DFT results

formula; space group; system; method; remark; result
tetragonal barium titanium oxide; P4mm; Hf substitutional on Ba (Hf_Ba); HSE06; "the perfect host is probably unstable at 0 K; spin-orbit coupling matters here, and is left out; less sure for a partly filled d or f shell; the host's gap is unsure"; "transition level above valence band (+2/+1) 3.34 eV; transition level below conduction band (+2/+1) 0.03 eV"
4H-carborundum; P6_3mc; interstitial Ti (Ti_i), 4H polytype, charge 0, spin 1, about Cs symmetry, nucleus: Si with 4 C at 1.86 to 1.98 Å and 1 Ti at 2.45 Å, 2.45 Å from the atom with the most spin, mean of 2 alike; DD-PBE0 on HSE06 geometries; the ground state is unsure; net spin on the atom (in its Voronoi cell) 0.073 electrons
amorphous In-Ga-Zn-O (In:Ga:Zn = 3:2:1); -; O atom (bonded to 2 In and 1 Ga at 1.85 to 2.17 Å), quenched sample no. 2, free of defects; HSE06 on r2SCAN geometries; "such values missed their lab check; a learned potential made the glass"; quadrupole coupling C_Q of ¹⁷O 5.38 MHz
dissociative electron attachment to gas-phase TiCl3(NH2) forming NH2⁻ and TiCl3; -; -; B2GP-PLYP-D3(BJ)//ωB97X-D3(BJ); not checked against measurements; thermochemical threshold energy at 0 K 2.87 eV
initially bare Si(100), with buckled dimers (p(2×2)), after adsorbing 6.8 F per nm²; -; removal of one surface atom as SiF2(g), 1.18 nm² cell; RPBE//r2SCAN+rVV10; "not checked against measurements; an upper bound"; removal energy (at the easiest site found, with any ligands taken from the surface) 3.71 eV
amorphous In-Ga-Zn oxide (In:Ga:Zn = 4:2:3); -; "Ga atom (with a share of the trapped electrons; neighbours O at 1.85, 1.96 and 1.98 Å; nearest metal Zn at 2.46 Å; 2.91 Å from the defect) at an O vacancy holding one H (charge -1; as H on metal; the missing O was bonded to 2 In and 1 Ga; nearest metals In at 1.9 Å, In at 2.1 Å, Ga at 2.9 Å, In at 3.1 Å and Ga at 3.2 Å)"; LAK on r2SCAN geometries; "such values missed their lab check; a learned potential made the glass; it may ionize in a larger cell; metals trap two of the electrons, and in HSE06 such forms are almost never as stable as charge +1; includes a lasting rearrangement of the glass"; "quadrupole coupling C_Q of ⁷¹Ga 29.1 MHz; field-gradient asymmetry η 0.64"
the reaction cyclo[CCHCHCHCH]* → cyclo[CCCHCHCH]* + H* on Si-terminated ZrSi2(021) (axes c < a < b); -; -; harmonic transition-state theory on RPBE//rev-vdW-DF2; -; "log10 of the forward rate constant in s⁻¹ (200 °C) 6.1; log10 of the forward rate constant in s⁻¹ (300 °C) 7.4; log10 of the forward rate constant in s⁻¹ (400 °C) 8.3; log10 of the backward rate constant in s⁻¹ (300 °C, per site at unit coverages) 3.2"
bare Ge(100) p(2×2) surface with tilted dimers; -; "surface Ge atom (bonded to 3 Ge, and to Si of the adsorbate; 0.4 Å below the adsorbate-free surface's top heavy atom; one of 2 alike) beside reacted Si2H6 (split into 2 × SiH3 (on Ge)), 0.78 nm⁻² coverage"; r2SCAN on r2SCAN+rVV10 geometries; other products may be lower; "Bader charge of Ge (ground state) -0.16 e; Bader charge of Ge (with the core hole, counting its charge) -0.66 e; range of the initial-state Ge 3d5/2 shifts over the like atoms (highest less lowest) 0.21 eV"
clean Si(001)-(2×1); -; reaction Ge2H6(g) → Ge2H5* + H* (dissociative adsorption) at the two atoms of one dimer (bare Ge and bare Ge), in-plane supercell area 2.36 nm²; rev-vdW-DF2//r2SCAN+rVV10; not checked against measurements; "adsorption energy before reaction (negative if bound) -0.67 eV; reaction energy (from the separated reactants to the product) -1.83 eV"
reaction HMe-amd* → Me-amd* + H* on Ni(111); -; HMe-amd: N,N'-dimethylacetamidine, Me-amd: N,N'-dimethylacetamidinate; rev-vdW-DF2; -; "N-H distance in the transition state (breaking bond) 1.42 Å; magnitude of the transition state's imaginary frequency (rigid slab) 1107 cm-1; net Bader charge on the adsorbate in the transition state -0.23 e; zero-point correction to the forward barrier -0.19 eV"
an isolated pair of neutral Co and W atoms; -; lowest electronic state found, relative to the separate atoms; scalar-relativistic r2SCAN; "not checked against measurements; r2SCAN's free Co atom has a configuration that isn't the lowest in CCSD(T); lacks spin-orbit coupling, which matters here"; "interaction energy (1 Å apart) 128.5 eV; interaction energy (1.1 Å apart) 74.87 eV; interaction energy (1.2 Å apart) 42.79 eV; interaction energy (1.3 Å apart) 23.63 eV; interaction energy (1.4 Å apart) 12.35 eV; interaction energy (1.5 Å apart) 5.826 eV"
dissociative electron ionisation of an isolated CH2CN molecule giving neutral CH2C, N⁺ and 2 outgoing electrons; -; parent molecule: cyanomethyl radical; CCSD(T)//ωB97X-D3(BJ); not checked against measurements; thermochemical threshold energy at 0 K 20.79 eV
gas-phase ion-pair formation e⁻ + AlMe(NH2) → AlMe⁺ + NH2⁻ + e⁻; -; -; B2GP-PLYP-D3(BJ)//ωB97X-D3(BJ); not checked against measurements; thermochemical threshold energy at 0 K 10.03 eV
B1 MgO with 4 substitutional Be on the Mg sublattice per 16-formula-unit supercell; -; single quasirandom cell, (111) film, biaxial strain ε_∥ = -1%, SG P1; HSE06 on r2SCAN+rVV10 geometries; "not checked against measurements; for one orientation of the dopants"; calculated band gap 6.58 eV
Hf0.5Zr0.5O2 (polar orthorhombic, Pca2_1) co-doped with Gd on 6.25% and Sc on 6.25% of cation sites, with charge-compensating vacancies on 3.12% of the O sublattice; -; stress-free, one Hf14Zr14Gd2Sc2O62 SQS, monodomain, 1 = long axis, 3 = polarization direction with fluorite as the nonpolar reference; r2SCAN+rVV10; "not checked against measurements; the polar phase is strongly distorted"; "piezoelectric constant d31 4.1 pm/V; piezoelectric constant d32 -2.4 pm/V; piezoelectric constant d15 6.1 pm/V; piezoelectric constant d24 14.4 pm/V"
cyclo[C(CH2CH3)(SiI3)CHCHCHCH]* ⟶ cyclo[C(CH2CH3)(SiI2)CHCHCHCH]* + I* on NiSi2(111) with Si termination; -; -; harmonic transition-state theory on optB88-vdW//rev-vdW-DF2; "the same calculation in rev-vdW-DF2 missed its lab check on barriers; the barrier may be too low, as DFT didn't follow the whole path"; "log10 of the forward rate constant in s⁻¹ (200 °C) 5.0; log10 of the forward rate constant in s⁻¹ (300 °C) 6.4; log10 of the forward rate constant in s⁻¹ (400 °C) 7.4; log10 of the backward rate constant in s⁻¹ (300 °C, per site at unit coverages) -3.6; log10 of the reaction probability per collision from the gas (300 °C) -3.2"
Pca2₁ ZrO2 with 6.25% Ge on the cation sites; -; uniform switching through the tetragonal structure, (111) film, ε_biax = +2%, one quasirandom Zr30Ge2O64 cell; r2SCAN+rVV10; "the polar phase is strongly distorted; the tetragonal structure is distorted"; "mean travel of the anions relative to the cations 0.393 Å; effective charge of an anion over its travel -1.93 e"
H2SO4-assisted hydrolysis of the Si–N bond in the silicon nitride cluster model SiF3-NHSiH3 in aqueous solution; -; 3 more waters included explicitly, 1 mol dm⁻³ etchant with its components already associated, proceeds associatively; PBE0-D3(BJ)/SMD//B3LYP-D4; this method missed its lab check; "Gibbs energy of the reactant complex relative to the separated reactants (25 °C) 27.1 kJ/mol; Gibbs energy of the first transition state relative to the separated reactants (Si-O forms, 25 °C) 48.1 kJ/mol; Gibbs energy of the first intermediate relative to the separated reactants (adduct, 25 °C) 20.6 kJ/mol; Gibbs energy of the second transition state relative to the separated reactants (H transfer, 25 °C) 22.6 kJ/mol; Gibbs energy of the second intermediate relative to the separated reactants (adduct, 25 °C) 17.0 kJ/mol; Gibbs energy of the third transition state relative to the separated reactants (Si-O forms, 25 °C) 25.4 kJ/mol"
amorphous Si3N4 with 4.3 NH2 and 4.3 NH per nm²; -; (3-aminopropyl)triethoxysilane adsorbed, 1.16 nm² cell; transition-state theory on r2SCAN+rVV10; "not checked against measurements; crowded by its periodic images; one patch of a glass that a learned potential made; the slab has a lower form"; "Arrhenius activation energy of molecular desorption (250 °C) 1.24 eV; log10 of the prefactor of molecular desorption in s⁻¹ (250 °C) 20.7; log10 of the rate constant of molecular desorption in s⁻¹ (150 °C) 5.8; log10 of the rate constant of molecular desorption in s⁻¹ (250 °C) 8.7; log10 of the rate constant of molecular desorption in s⁻¹ (350 °C) 10.6; log10 of the rate constant of molecular desorption in s⁻¹ (450 °C) 11.9"
self-trapped holes (peroxide, charge state +2) in amorphous In-Ga-O (In:Ga = 1:2); -; on atoms within a few Å of an O site at the top of the valence band, originally bonded to Ga at 1.81 Å, Ga at 1.86 Å; r²SCAN; "a learned potential made the glass; not checked against measurements, and a related check on crystals missed; a single hole may be bound too weakly; one site in one model; the holes would rather be in the valence band"; effective correlation energy U -0.17 eV
alpha-gallium mononitride; -; interstitial H paired with a Li substitutional on Ga (H_i–Li_Ga), N↑ − N↓ equivalent to 1 μB at q = 0 and 0 μB at q = -1; HISS; "from an extrapolated curve; such barriers missed their lab check, and real ones can be far lower"; classical capture barrier from the configuration-coordinate curves (hole capture at charge -1) 0.02 eV
hafnium dioxide (HfO2); Pca2_1; C substitutional on O (C_O), charge state +3, total spin 1/2, O site with CN = 4 (avg. O–Hf 2.18 Å), point group ≈ C1; DD-PBE0 on HSE06 geometries; the electron may be partly the host's own; "net spin on all the C atoms 0.57 electrons; net spin on all the Hf atoms 0.16 electrons; net spin on all the O atoms 0.27 electrons"
indium monophosphide (InP); F-43m; uniaxial deformation normal to the (111) planes, Poisson effect suppressed; r²SCAN; -; "distance between the In-P neighbours that the load stretches most (at 15% tensile strain) 2.920 Å; distance between the In-P neighbours that the load stretches most (at 18% tensile strain) 3.050 Å"
gas-phase dissociative ionization e⁻ + TeHMe → TeMe⁺ + H + 2 e⁻; -; -; ωB97M-V//ωB97X-D3(BJ); not checked against measurements; thermochemical threshold energy at 0 K 11.02 eV
an isolated pair of neutral C and Ca atoms; -; lowest electronic state found, head-on collision, by centre-of-mass energy; scalar-relativistic MP2; not checked against measurements; "distance of closest approach (at 1 eV) 1.614 Å; distance of closest approach (at 3 eV) 1.425 Å; distance of closest approach (at 10 eV) 1.169 Å; distance of closest approach (at 30 eV) 0.948 Å; distance of closest approach (at 100 eV) 0.729 Å; distance of closest approach (at 300 eV) 0.522 Å"
rutile germanium oxide; P4_2/mnm; oxygen monovacancy (V_O), q = +2, n_def = 1 × 10²⁰ cm⁻³, no scattering by free carriers; HSE06 (partly with r2SCAN force constants) + T-matrix and Boltzmann transport; "the same calculation in r2SCAN missed its lab check on dopants that give free carriers; the defect's scattering is probably a little low; a lower structure may have been missed; this charge state may not be the stable one"; "lattice thermal conductivity at 300 K (perpendicular to c) 34.0 W/(m K); lattice thermal conductivity at 300 K (along c) 56.4 W/(m K)"
low-density a-InGaZnO4 model with ρ = 5.53 g·cm⁻³; -; "In atom (neighbours O at 2.07, 2.09, 2.28, 2.37 and 2.37 Å; nearest metal Zn at 3.14 Å; 2.11 Å from the defect) with the most spin in its sphere at an O vacancy (charge +1; the missing O was bonded to 2 In and 1 Zn; nearest metals In at 2.1 Å, In at 2.1 Å, Zn at 2.7 Å, Zn at 3.6 Å and Zn at 3.7 Å)"; HSE06 on r2SCAN geometries; "not checked against measurements; a learned potential made the glass; it may ionize in a larger cell; this method's Ga and In couplings were 30 to 70% too small in two measured radicals; the isotropic part lacks core polarization; this form is never the stable one in HSE06"; "isotropic ¹¹⁵In hyperfine coupling 2667 MHz; principal ¹¹⁵In hyperfine value (smallest in size) 2613 MHz; principal ¹¹⁵In hyperfine value (middle in size) 2617 MHz; principal ¹¹⁵In hyperfine value (largest in size) 2770 MHz"
B-Ta2O5; C2/c; Mg on Ta's site; DD-RSH-CAM; -; "transition level above valence band (+1/0) 1.86 eV; transition level below conduction band (+1/0) 3.80 eV; transition level above valence band (-2/-3) 2.44 eV; transition level below conduction band (-2/-3) 3.22 eV"
the gas-phase dissociative ionization e⁻ + Si(nPr) → Si⁺ + nPr + 2 e⁻; -; -; ωB97M-V//ωB97X-D3(BJ); not checked against measurements; thermochemical threshold energy at 0 K 10.76 eV
an isolated pair of neutral Kr and Au atoms; -; lowest electronic state found, relative to the separate atoms; scalar-relativistic LDA; not checked against measurements; "interaction energy (0.8 Å apart) 621.9 eV; interaction energy (0.9 Å apart) 381.4 eV; interaction energy (1 Å apart) 236.4 eV; interaction energy (1.1 Å apart) 148.7 eV; interaction energy (1.2 Å apart) 94.95 eV; interaction energy (1.3 Å apart) 61.20 eV"
O_i in a TaN(001)/a-Al2O3/TaN(001) stack with 4.8 extra O atoms/nm²; -; in the electrode, 3.3 Å from interface 1, 8.0×10¹³ cm⁻²; PBEsol; one site in one model; Bader charge of the O atom -1.23 e
a free-standing (111) film of 6 cation layers cut from polar orthorhombic (Pca21) ZrO2; -; polar axis c, 1×2 cell, with 2 × (OH⁻ added on the positive face and H⁺ added on the negative face) per 92 Å² cell; r2SCAN on r2SCAN+rVV10 geometries; not checked against measurements; "surface energy (mean of both faces, relative to the crystal and free H2O at 0 K) 0.96 J/m²; energy relative to the bulk monoclinic (P21/c) phase and free H2O at 0 K 279.2 meV per cation; energy of the crystal that it was cut from relative to the bulk monoclinic (P21/c) phase 50.0 meV per cation; energy change from the bare film (per pair of charges put on the faces, taking up H2O, negative if favorable) -2.353 eV"